Simulation summary

Calculations on an In atom (neighbours O at 2.00, 2.07, 2.09 and 2.16 Å; nearest metal Zn at 3.13 Å; 2.24 Å from the defect) at an O vacancy (charge +2; the missing O was bonded to 2 In and 1 Zn; nearest metals Zn at 2.1 Å, In at 2.2 Å, In at 2.4 Å, Ga at 3.1 Å and Ga at 3.4 Å) in amorphous InGaZnO4 (a-InGaZnO4) with HSE06 ΔSCF on r²SCAN geometries (remark: not checked against measurements; a learned potential made the glass; without the cell's charged background, about 0.2 eV higher per unit of positive charge) yield an In 3d core-level shift (CLS) from the mean In binding energy in the pristine film of 0.48 eV.